compound; space group; case; method; remark; result
bixbyite In2O3; Ia-3, #206; carbon replacing oxygen (CO), total magnetization (μB): 1 for q = +5, 0 for q = +4, metastable minimum for q = +4; DFT-HSE06; "it has rearranged away from the named sites; one charge is never the lowest (negative U); the same atoms are lower as another defect; an unsure charge correction; the host also self-traps holes; such energies were too low in their lab check"; Eem for hole capture at q = +4 (vertical, if radiative) 0.67 eV
aqueous oxidation of the Ge-H bond of GeH2(GeH3)-H (a cluster model of germanium) by H2O2 with F⁻; -; extra explicit H2O: 3, etchant: 1 M and preassociated, oxidation: single-step; ωB97M-V/C-PCM//B3LYP-D4; "this method missed its lab check; the change with temperature is unreliable; B3LYP-D4 and ωB97M-V disagree, so the saddle may be misplaced; probably too high, as this functional overestimates saddles with a long O-O bond; ωB97M-V's barriers for Ge and SiGe are far above those from measured etch rates"; log10 of the pseudo-first-order Eyring rate constant per bond in s⁻¹ at 80 °C and 1 mol/L preassociated etchant -14.6
fcc Cu Σ13 (431)[-111] symmetric tilt grain boundary containing F; -; A = 0.98 nm² per solute; RPBE; only its sign in r2SCAN was checked against measurements; solute-induced change in the work of separation per solute atom in the Rice-Wang model, solute staying where cleavage leaves it (negative = embrittling) -1.44 eV
aqueous-phase hydrolysis of the Si–C linkage in Si(OSiH3)(OH)2-CH3, a cluster mimicking a low-dielectric-constant organosilicate, with the assistance of NH3; -; plus 3 explicit H2O, etchant conc. 1 M, proceeding associatively; LC-ωPBE-D3(BJ)/SMD//B3LYP-D4; this method missed its lab check; "free energy of the pre-reaction complex with respect to the isolated reactants at 25 °C 16.6 kJ/mol; relative Gibbs energy of TS1 (Si-O bond forming and H transfer, 25 °C, separated reactants taken as zero) 60.3 kJ/mol; ΔG(INT) vs. separated reactants (adduct, 25 °C) 62.0 kJ/mol; free energy of the second transition state (Si–C bond breaking and hydrogen transfer) relative to the isolated reactants at 25 °C 159.4 kJ/mol; G(product complex) − G(separated reactants) at 25 °C -74.9 kJ/mol"
the reaction Mo(cyclo[CCHCHCHCHCH])(C6H6)* → Mo(C6H6)* + cyclo[CCHCHCHCHCH]* on Si-terminated Mo5Si3(110); -; -; rev-vdW-DF2; -; "transition-state Mo–C bond length for the bond being broken 2.70 Å; abs(ν_imag) at the TS, rigid slab 129 cm-1; q_ads(TS), net Bader charge -0.05 e; ZPE correction to the forward barrier -0.03 eV"
outward diffusion of O at the stepped Rh(211) surface; -; the most weakly bound atom of an adsorbed layer of 5.6 O atoms/nm² (4 per cell), with the others left on the surface, from its most stable site 2.15 to 4.3 Å deep to that up to 2.15 Å deep; RPBE + harmonic transition-state theory on rescaled rev-vdW-DF2 geometries and vibrations; not checked against measurements; "lg(k/s⁻¹) at 200 °C 2.2; lg(k/s⁻¹) at 300 °C 4.2; lg(k/s⁻¹) at 400 °C 5.5"
ordinary Al-O bond near the interface of Al2O3 with 4H-SiC(0001); -; 1.3 Å into the amorphous Al2O3 from interface 1, the Si face, (0001), of 4H-SiC against Al2O3, total charge 0, reaction: Al-O + H2 → Al-H + H-O; RPBE; "one path at one site in one model; the bonds that change differ from those named; not checked against measurements"; "ΔE‡ (forward) 1.14 eV; Ea,rev 0.30 eV; reaction energy (negative = exothermic) 0.84 eV"
polar orthorhombic (Pca21) ZrO2; -; film orientation (101), biaxial strain -3%, switching mode uniform, path with polar and spacer layers exchanged; DFT-r2SCAN; "the same calculation in r2SCAN+rVV10 missed its lab check; real films switch at far lower fields"; "intrinsic Ec from the steepest slope of the path (forward) 8.7 MV/cm; intrinsic Ec from the steepest slope of the path (backward) 8.8 MV/cm"
Sn-doped layered hexagonal ZnO with charge-compensating cation vacancies (Sn on 4.17%, vacancies on 4.17% of cation sites), layers held flat; -; unstressed, disorder represented by a single Zn44Sn2O48 quasirandom cell; r²SCAN+rVV10; not checked against measurements; "a-axis lattice constant 3.417 Å; cell parameter c 4.474 Å"
α-cristobalite SiO2(101) with a single-silanol density of 4.9 nm⁻²; -; "reaction O-SiH2(NEt2)* + H2 → O-SiH3* + HNEt2 (co-reactant's ligand exchange; following O-H* + SiH2(NEt2)2 → O-SiH2(NEt2)* + HNEt2; the grafted Si is bonded to one O of the surface), simulation box cross-sectional area: 1.63 nm2"; HSE06-D3(BJ)//r²SCAN+rVV10 with a ωB97M-V cluster correction; not checked against measurements; "binding energy of the reactant to the surface (negative if bound) -0.07 eV; overall reaction energy ΔE (isolated reactants → isolated products) 0.92 eV; energy change on going from infinitely separated reactants to surface-bound products, before any desorb 0.33 eV; energy required to desorb the gaseous product 0.59 eV"
bare Si(100), with buckled dimers (p(2×2)); -; "band of the C-C stretch of CH3 bonded to C (mixed with the N-C stretch of CH2 bonded to C and N; the 3rd highest in wavenumber of 3 such; 2 modes per cell) at the reacting site after the step Hf(NEtMe)4 → Hf(NEtMe)3* + NEtMe*, 1.2 nm² cell"; rev-vdW-DF2; the product may have lower forms; intensity-weighted mean harmonic frequency 877 cm-1
β-Ga2O3 (C2/m) with Ti on 1.67% of the Ga sites (6.3×10²⁰ cm⁻³); -; periodic array of neutral dopants, site beside 6 O, at the undoped r2SCAN lattice, no spin-orbit coupling; TASK on r²SCAN geometries; not checked against measurements; "energy shift of the top of the valence band on doping, with the cores of the host atoms lined up -0.006 eV; spectral weight PKm(k) of the valence band edge state 100 %; titanium character of the valence band edge 0.0 %; minority-minus-majority spin splitting of the valence band maximum (VBM) -0.003 eV; doping-induced conduction band edge shift (aligned at the host cores) 0.052 eV; remaining spectral weight at the bottom of the conduction band 95 %"
NH3-assisted Si-Ge hydrolysis step in aqueous etching of SiGe (modeled by the SiH(GeH3)2-GeH3 cluster); -; extra explicit H2O: 3, etchant: 1 mol/L, pathway: direct, no adduct; PBE0-D3(BJ)/SMD//B3LYP-D4; "this method missed its lab check; ωB97M-V's barriers for Ge and SiGe are far above those from measured etch rates"; "overall free-energy barrier ΔG‡ (25 °C, largest climb from the reactants or any earlier minimum) 76.1 kJ/mol; decadic logarithm of the Eyring–Polanyi rate per bond in s⁻¹ at 25 °C with etchant at 1 mol dm⁻³ -0.5"
non-crystalline Zr2Al2O7; -; reaction Zr-O + NH3 → Zr-NH2 + H-O of one molecule with one Zr-O bond, at one Zr–O bond of 2.17 Å, chosen for a low-energy transition state, attacked Zr 7-coordinate in O, leaving O bonded to 1 Al and 2 Zr at 99° and 138° to the bond, post-reaction structure; r²SCAN+rVV10; "a learned potential made the glass; other bonds change too; the attacked bond doesn't fully break"; "Bader charge on the attacked Zr atom 2.65 e; partial charge (Bader) on the leaving O -1.38 e; q_Bader(N of the molecule) -1.49 e; Bader charge on the transferred H atom 0.60 e"
gaseous Ti(OMe)4(SMe2)⁻; -; doublet, anion of: (dimethyl sulfide)tetramethoxotitanium; ωB97X-D3(BJ); -; E_ZPE 6.583 eV
amorphous mixed oxide of indium, gallium and zinc in the atomic proportions 4:1:1; -; "O atom (bonded to 3 In; 2.85 Å from the defect) at an O vacancy with one H 3.2 Å away (charge -1; as H on metal; the missing O was bonded to 2 In, 1 Ga and 1 Zn; the metals nearest to the vacant site are Ga at 1.5 Å, In at 1.9 Å, In at 2.1 Å, Ga at 3.7 Å and In at 3.8 Å)"; LAK on r²SCAN geometries; "such values missed their lab check; a learned potential made the glass; it may ionize in a larger cell; metals trap two of the electrons, and in HSE06 such forms are almost never as stable as charge +1; includes a lasting rearrangement of the glass"; oxygen-17 quadrupolar coupling C_Q 4.01 MHz